DFT results

(11-20) HfTiC surface (space group R3m), 7.9 Å film / PBEsol / average DOS within approximately ±0.2 eV of the Fermi level: 0.887 states/eV per atom
TaWMo2N4 (space group P3m1) / PBEsol / lattice constant a: 2.846 Å / c-axis length: 11.45 Å
ordered Al0.6Ga0.4P0.6As0.4 (space group Cm), neutral missing aluminum atom (v_Al) (next to 4 As), 30-atom cell / PW91 (remark: doubtful) / cell spin magnetic moment: 0.000 Bohr magnetons / largest on-site spin moment: 0.000 Bohr magnetons
ordered Sc0.5In0.5N (space group R-3m), iron-on-indium substitution (Fe_In), 1 in 8 / PBE / lattice constant a: 3.254 Å / c-axis length: 31.62 Å / average distance from the impurity site to the 6 nearest atoms: 2.271 Å / relative change in mean atomic volume: -1.346 %
ZrSiO4 (space group I41/amd), (110) surface, 9.4 Å film / PBE0@PBE / E_vac − E_VBM: 9.48 eV
Ga5AlN6 (space group Cm), neutral missing gallium atom (v_Ga) (site 4 of 5), 24-atom cell / HSEsol / calculated maximum bandgap in the neighbourhood of the Fermi energy: 0.536 eV / calculated energy separation between the highest filled and lowest empty states: 0.506 eV / cell spin magnetic moment: 3 Bohr magnetons / largest on-site spin moment: 0.567 Bohr magnetons
Sn2GeSe6 (space group R-3), two-dimensional (2D) nanosheet, 1 layer / PBE+D3(BJ) / E_vac − E_VBM: 5.81 eV
VMnO3 (space group R32) / PET-OMat-S (machine-learned potential) / V/N: 11.0 Å3/atom
Sc2ZrAs2S2 (space group Pmmm), selenium-on-sulfur substitution (Se_S) (next to 2 Sc and 2 Zr), 1 in 8 / PBEsol / lattice constant a: 5.197 Å / length of lattice vector b: 5.263 Å / c-axis length: 5.321 Å / average distance from the impurity site to the 4 nearest atoms: 2.706 Å / relative change in mean atomic volume: 0.783 %
HfSSe (space group P3m1) / PBE / electron effective mass m*: 0.50 mₑ
ordered MoS0.5Se1.5 (space group Imm2) / HSE06 / calculated maximum bandgap in the neighbourhood of the Fermi energy: 1.207 eV / calculated energy separation between the highest filled and lowest empty states: 1.207 eV
CuAlSSe (space group Cc) / PET-OMAD-S+D3(BJ) (machine-learned potential) / bulk modulus B0: 85 GPa